First-principles data

[ωB97M-V//ωB97X-D3(BJ)] dissociative attachment process e + CrO₂I₂ → O + CrOI₂⁻ in the gas phase (remark: not checked against measurements; unsure, as CCSD(T) disagrees; the double hybrid and the other functionals disagree): thermochemical reaction threshold ΔE(0 K) = 0.16 eV
[transition-state theory on r2SCAN+rVV10] TiN(111), with a full layer of O in the places of the next N, and H on one O in three, reaction O-H* + MoOCl4 → O-MoCl4(OH)*, 0.93 nm² cell, gas at 10 Pa (remark: this method missed its lab check on sticking probabilities; includes a rearrangement of the surface): log10 A (s⁻¹), reaction from the adsorbed state, 250 °C = 13.1, log10 of the forward rate constant from the adsorbed state (s⁻¹) at 250 °C = 11.0
[DFT (r2SCAN)] amorphous indium gallium zinc oxide with an atomic ratio of In:Ga:Zn = 4:2:3, O atom (of a hydroxyl; neighbours Zn at 1.97 Å (which has 4 O), In at 2.15 Å (5 O), Zn at 2.24 Å (4 O); H at 1.005 Å; 1.0 Å from the defect) at interstitial H (charge +1; as a hydroxyl; nearest metals Zn at 2.4 Å, In at 2.5 Å, Zn at 2.6 Å, In at 2.7 Å and Ga at 3.0 Å) (remark: not checked against measurements; a learned potential made the glass; without the cell's charged background, about 0.2 eV higher per unit of positive charge; with the core hole its sign may differ): O 1s binding energy shift in the initial-state approximation, relative to the O mean in the pristine film = 1.13 eV, change in the atom's initial-state O 1s binding energy on introducing the defect = 1.63 eV
[HSE06-D3(BJ)//r2SCAN+rVV10] clean (101̄0)-oriented AlN surface, neutral Ge atom on Al's site, 1.23 nm² cell (remark: r2SCAN+rVV10 missed its lab check): E_seg (layer 6 → top layer), negative if favorable = -1.94 eV, 6th-to-2nd-layer segregation energy, negative when segregation is favoured = -1.04 eV, segregation energy from the 6th to the 3rd atomic layer, negative if favorable = -0.40 eV, segregation energy from layer 6 to layer 4, negative if favorable = -0.45 eV
[DFT (r2SCAN)] amorphous In-Ga-Zn oxide (In:Ga:Zn = 1:1:4), Zn atom (bonded to 4 O; 2.55 Å from the defect) at interstitial H (charge +1; as a hydroxyl; nearest metals Zn at 2.3 Å, Zn at 2.5 Å, Zn at 2.5 Å, In at 2.6 Å and Ga at 2.7 Å) (remark: not checked against measurements; a learned potential made the glass; without the cell's charged background, about 0.2 eV higher per unit of positive charge; with the core hole its sign may differ): Zn 1s binding energy shift in the initial-state approximation, relative to the Zn mean in the pristine film = 0.04 eV, change in the atom's initial-state Zn 1s binding energy on introducing the defect = 0.02 eV
[hybrid DFT (HSE06)] F interstitial in 2:1:3 (In:Ga:Zn) amorphous In-Ga-Zn oxide, at a site where it rests at charge -1 as a fluoride ion, with F bonded to Zn at 2.13 Å, Zn at 2.21 Å, In at 2.21 Å, Fermi level at the conduction band minimum, against ½F2 (remark: a learned potential made the glass; not checked against measurements; one site in one model): E_f (q = -1) = -3.15 eV
[CCSD(T)//ωB97X-D3(BJ)] gas-phase dissociative electron attachment e⁻ + Ni(OMe) → Ni + OCH3⁻ (remark: not checked against measurements; spin-contaminated): thermochemical reaction threshold ΔE(0 K) = 1.34 eV
[r2SCAN-D4//ωB97X-D3(BJ)] gaseous ZnMe(OAc), name: (acetato)(methyl)zinc (remark: not checked against measurements; the ion is at best metastable): adiabatic electron affinity EA_ad = 0.08 eV, vertical detachment energy of the anion = 1.16 eV
[DFT (PBEsol)] α-PbO₂ form of TiO₂ co-doped on the Ti sublattice with 3 Ga and 3 Ta per 8 formula units, one quasi-random cell, stress-free (remark: the same calculation in r2SCAN+rVV10 missed its lab check; these methods wrongly put other TiO2 phases below rutile; the α-PbO2-type cell's phonons weren't tested): E_rel (rutile reference) = -12.9 meV per formula unit
[rev-vdW-DF2] C₆H₆/Mo(111), 1.2 nm² cell: surface work function at 0.8 adsorbates/nm² = 3.84 eV, mean net charge per adsorbate from Bader analysis, coverage 0.8 per nm² = -1.13 e, surface work function at 1.7 adsorbates/nm² = 3.57 eV, mean net charge per adsorbate from Bader analysis, coverage 1.7 per nm² = -0.85 e, surface work function at 2.5 adsorbates/nm² = 3.45 eV, mean net charge per adsorbate from Bader analysis, coverage 2.5 per nm² = -0.91 e
[RPBE//rev-vdW-DF2] an adlayer of atomic C on Ni(111), 0.85 nm² cell (remark: not checked against measurements; the surface itself rearranges; may be far too high, as forms that rebuild the surface were set aside; the thin slab's top layer has slid): average formation energy per adsorbate at a coverage of 13.0 nm⁻², relative to gas-phase CH₄ and H₂ = 2.24 eV
[harmonic transition-state theory on optB88-vdW//rev-vdW-DF2] *MoBr₂ → *MoBr + *Br on t-MoSi₂(112) (tetragonal phase, Si-terminated) (remark: the same calculation in rev-vdW-DF2 missed its lab check on barriers): log10 of the forward rate constant in s⁻¹ at 200 °C = 7.2, log10 of the forward rate constant in s⁻¹ at 300 °C = 8.2, log10 of the forward rate constant in s⁻¹ at 400 °C = 8.8, log₁₀(k_−1/s⁻¹), reverse step, per site with θ = 1 for each reacting adsorbate, T = 300 °C = 7.1
[r2SCAN-D4//ωB97X-D3(BJ)] gas-phase dissociation PtMe2 → PtMe + CH3 (remark: not checked against measurements; includes a large, rough spin-orbit shift): bond strength (BDE, 0 K) = 2.81 eV
[DFT (r2SCAN)] an O vacancy with added F near the interface of orthorhombic Hf0.5Zr0.5O2(100) on amorphous SiO2, 0.7 Å into the orthorhombic Hf0.5Zr0.5O2 from interface 1 (remark: one site in one model; shallow levels aren't counted): stable charge across the gap of orthorhombic Hf0.5Zr0.5O2 = 1 e
[CCSD(T)//ωB97X-D3(BJ)] gas-phase dissociative electron attachment e⁻ + PCl2(NEtMe) → PCl(NEtMe)⁻ + Cl (remark: not checked against measurements): thermochemical reaction threshold ΔE(0 K) = 2.19 eV
[r2SCAN+rVV10] wz-AlN:Mg,Hf with 4.17% Mg and 4.17% Hf as percentages of all cation sites, stress-free, one quasi-random Al44Mg2Hf2N48 cell, lowest unconstrained path found for polarization reversal in 48 formula units: V/N_cation at the transition state = 21.66 Å³, ratio of lattice constants c/a at the transition state = 1.607, calculated bandgap (at the transition state) = 4.0 eV
[r2SCAN with HSE06 band edges] tetraboron carbide (B₄C) (space group Cm, monoclinic), interstitial Co atom, in the growth that favours it most, with chemical potentials relative to the elements of -0.45 eV for Co (remark: a lower state may be missing; not checked against measurements): formation energy (charge +2, Fermi level at VBM) = 1.63 eV, formation energy (charge +1, Fermi level at VBM) = 2.15 eV, formation energy (charge 0, Fermi level at VBM) = 3.72 eV, formation energy (charge -1, Fermi level at VBM) = 6.18 eV, defect formation energy at mid-gap = 3.72 eV
[hybrid DFT (HSE06)] alpha-quartz silicon(IV) oxide (space group P3₂21, trigonal), vacancy–C defect pair (V_O–C_Si), charge +1, spin 1/2, about C1 symmetry, nucleus: O with 2 Si at 1.62 Å, 1.62 Å from the atom with the most spin, the higher in isotropic coupling's size of 2 such (remark: this charge is never the stable one): p-projected spin magnetization within the atom's PAW sphere = 0.037 electrons
[DFT (PBEsol)] Al₀.₇₅Sc₀.₂₅N (wurtzite), Hf content 6.25% of cation sites, compensating cation vacancies 2.08% of cation sites, (0001) film at -3% biaxial strain, one quasi-random Al32Sc12Hf3N48 cell, single domain (remark: the same calculation in r2SCAN+rVV10 missed its lab check): d33,f (clamped film, out-of-plane) = 8.02 pm/V
[rev-vdW-DF2] interstitial C inside the layer in free-standing monolayer 1T-HfS2 (remark: the same atoms are lower as another defect; not checked against measurements): binding energy of the free neutral atom to the sheet (positive if bound) = 3.91 eV
[r2SCAN ΔSCF on r2SCAN+rVV10 geometries] Ru(0001) fully covered with fcc-site H, N atom (in C11H24HfN3, which has no bond to the surface; bonded to 2 C and Hf; one of 2 alike) of reacted HfCp(NMe2)3 (turned into C11H24HfN3 (with H from the slab, with no bond to the surface)), coverage 0.99 per nm² (remark: its lab check passed, but had no case like this; other products may be lower; the hole is probably overscreened in this small cell; a charge-transfer final state, so the main line may lie higher): N 1s binding energy (referenced to the Fermi level, calibrated to one measured line) = 399.22 eV
[HSE06 ΔSCF] ZrO₂ on Al₂O₃ (both amorphous), Zr atom (bonded to 5 O at 1.97 to 2.26 Å and 1 H at 1.97 Å; bonded to the added H; 0.9 Å into the amorphous ZrO2 from the interface) at interstitial H (charge -1; 0.1 Å into the amorphous Al2O3 from the interface) in a stack (remark: atoms' shifts narrowly missed their lab check; one small model of the interface): Zr 3d core-level shift with respect to the mean binding energy in the interior of a-ZrO₂ without the defect = -0.41 eV
[LC-ωPBE-D3(BJ)/SMD//B3LYP-D4 with no outer waters and a literature proton hydration energy] the aqueous equilibrium [Cu(C2H7NO)(H2O)2]⁺ ⇌ [Cu(C2H7NO)(OH)] + H2O + H⁺, ligand, in any protonation state: ethanolamine (remark: the same calculation in ωB97M-V/SMD missed its lab check; the method's mean absolute error on like measurements is 4.1 log units): pKa value at 25 °C = 7.3
[rev-vdW-DF2//PBE0-D3(BJ)] the gas-phase reaction Ti(N(CH3)2)2Cl2 → Ti(CH3NCH2)Cl2 + HN(CH3)2 (remark: not checked against measurements): 298 K enthalpy of reaction = 219.3 kJ mol⁻¹